We ran DFT-r2SCAN on Sn3AuPd4Ba2 (space group P-4m2) and found that its states at Fermi level with spin-orbit coupling is 0.55 per eV per atom.